First-principles data

LiO(001) slab (Pnma), 12.3 Å thick layer; r2SCAN; electron affinity: 2.05 eV
Cd4HgSSe4 (Imm2); Stillinger-Weber (force field); bulk modulus: 55 GPa
Rh2NiZn3 (P-3m1); MACE-MPA-0 (machine-learned potential); shear modulus (Hill average): 56.92 GPa; Young's modulus (Hill average): 152.4 GPa; elastic constant C11: 263.5 GPa; elastic constant C12: 116.4 GPa; elastic constant C13: 92.97 GPa; elastic constant C33: 287.9 GPa
WFePt2 (I4/mmm); PBEsol+DMFT; largest lasting moment of a d shell in the paramagnet: 1.767 μB; largest instantaneous moment of a d shell: 2.311 μB
BaMg2AuAg(100) slab (I4mm), 8.9 Å thick layer; mBEEF; density of states within about 0.2 eV of the Fermi level: 0.580 states/eV per atom
Pd3S4 (Fd-3m), Cl on the S site, 1 out of 32; AM05 (remark: doubtful: it includes the strain energy of another functional's geometry); substitution energy: 0.15 eV
Mg2Cd3Se2Te3(010) slab (Cm), 8.9 Å thick layer; r2SCAN+SOC (remark: doubtful: it includes the strain energy of another functional's geometry); surface energy: 0.34 J/m²
PtAg3, (010) film, ~8 Å thick ({110} of the parent cubic lattice), outermost Ag replaced by Cu; HISS; computed band gap: 0.00 eV
Cs2PuCl6 (P-3m1), S on the Cl site, 1 out of 18; MACE-MPA-0 (machine-learned potential); substitution energy: 2.44 eV
La4Fe4Si5Ge3 (Cm); r2SCAN; density of states within about 0.4 eV of the Fermi level: 0.523 states/eV per atom; energy of mixing from LaFeSi2 and LaFeGe2 in the P21/m structure: -14.09 meV/atom
BaPdO3(010) slab (C2/m), 11.3 Å thick layer; r2SCAN; surface energy: 0.80 J/m²
Fe5Co6Si (Immm); PET-OMat-S (machine-learned potential); bulk modulus: 159 GPa